At the GGA-PBEsol level, the band of the antisymmetric Si-H stretch of SiH2 bonded to two Si (one mode per cell) at the reacting site before the step SiH2* → Si* + H2(g) (bridging the two atoms of one dimer (Si and Si)) on otherwise bare Si(001)-2×1 (2.4 nm² supercell) shows a mean length of the stretching bonds of 1.499 Å.
According to r2SCAN+rVV10, the band of the symmetric Si-Cl stretch of Cl bonded to Si (mixed with the torsion of OH bonded to Si; skeletal bend at Si bonded to two Cl and two O; one mode per cell) at the reacting site after the step O-H* + O-SiCl3* → (O)2SiCl2* + HCl (earlier: SiCl4 binds at O-H and loses Cl as HCl) on amorphous SiO2 with 4.1 OH per nm² (1.5 nm² cell) (remark: one small patch, and a learned potential made the glass; the product may have lower forms) has a mean length of the stretching bonds of 2.017 Å and a Cartesian force constant between the bond's two atoms (along the bond) of 16.5 eV/Å².